First-principles data

orthorhombic Sr2OCl2 (space group Cmmm) / LAK (remark: doubtful) / mh* (harmonic average over directions) 2.400 m0
orthorhombic Pb3HfTi2O9 (space group Cmmm), external pressure of 8 GPa / r²SCAN / maximum first-shell Ti–neighbour separation r_max 1.986 Å / dilatation ΔV/V -3.986 %
rhombohedral Li2NiMn3O8 (space group R-3m), +1% biaxial strain in (0001), no Poisson relaxation / HSE06 (remark: not the ground state) / theoretical band gap Eg 2.21 eV
Ca4Ga2Mn2O11 (space group P4/mmm) / PET-OMat-S (machine-learned potential) (remark: not the ground state) / isotropic shear modulus μ (Hill approximation) 66.48 GPa / E_Hill 171.5 GPa / C11 293.9 GPa / C12 86.73 GPa / C13 65.72 GPa / C33 216.8 GPa
Pd2SeTe, ultrathin sheet, lattice parameters set to Ni2SeTe values / PBE (remark: doubtful) / work function Φ 4.98 eV
monoclinic Mg2SiGeN4 (space group Pc), (010) plane strained biaxially by +1.5% / PBEsol / atomic volume 11.4 A^3/atom
MgSnO2 (space group P4mm) / HSE06@PBE / theoretical band gap Eg 2.43 eV
monoclinic GeSi5N8 (space group Pm), (001) plane strained biaxially by -0.8% / HSE06@PBE / theoretical band gap Eg 5.70 eV